Task: estimate the DFT-r2SCAN result for RbHP$_{2}$O$_{6}$ in C2/c.
Answer: V$_{zz}$(Rb) -5.05 ×10²¹ V/m², (V$_{xx}$ − V$_{yy}$)/V$_{zz}$ at the Rb site 0.23, absolute value of eQV_zz/h at the rubidium nucleus 16.3 MHz, highest ν$_{NQR}$(Rb) 8.23 MHz, V$_{zz}$(H) 0.58 ×10²¹ V/m² and (V$_{xx}$ − V$_{yy}$)/V$_{zz}$ at the H site 0.40

Task: estimate the DFT-HSE06 result for CaFePoO$_{6}$ in P$\bar{3}$1c.
Answer: computed E$_{g}$ 1.87 eV

Task: estimate the r2SCAN+rVV10 result for Sn-119 Mossbauer data on AgCuCdSnSe$_{4}$ in I$\bar{4}$.
Answer: isomer shift (IS) at the Sn site relative to CaSnO$_{3}$ or SnO$_{2}$ 1.82 mm/s, quadrupole splitting (QS) at the Sn site -0.12 mm/s, V$_{zz}$(Sn) 1.47 ×10²¹ V/m² and (V$_{xx}$ − V$_{yy}$)/V$_{zz}$ at the Sn site 0.00

Q: What does r2SCAN+rVV10 give for La$_{4}$P$_{2}$TeSe in P2/m?
A: The ρλ along the worst axis is 30.3 ×10⁻¹⁶ Ω m².

Experimentally, Sr2Ta2O7 (Cmcm) has a band gap of 4.55 eV (powder) and a band gap of 4.6 eV (powder).
Task: estimate the DFT-HSE06 result for Sr$_{2}$Ta$_{2}$O$_{7}$ in Cmc2$_{1}$.
Answer: computed E$_{g}$^dir 4.49 eV, computed band gap with SOC 4.46 eV and computed lowest direct energy gap with spin–orbit effects 4.46 eV

Q: What does r2SCAN+rVV10 give for Cs$_{2}$Tl$_{2}$CaCl$_{6}$ in C2/m?
A: The cell volume per atom is 35.1 A^3/atom.

Task: estimate the r2SCAN+rVV10 result for Na$_{3}$LaY$_{2}$Se$_{6}$ in C2/m.
Answer: hole effective mass m$_{h}$* normal to the (001) plane 0.95 m₀, b-axis hole mass m$_{h}$,b 1.4 m₀ and a-axis hole effective mass 1.4 m₀

Q: What does DFT-r2SCAN give for Y$_{2}$PdAl$_{3}$ in P6$_{3}$/mmc?
A: The modulus of rigidity (G) is 61.0 GPa, the Young's modulus E is 151 GPa, the Poisson ratio (ν) is 0.24, the mass density is 5.17 g cm⁻³, the bulk modulus B is 95.1 GPa and the universal anisotropy index A^U is 0.01.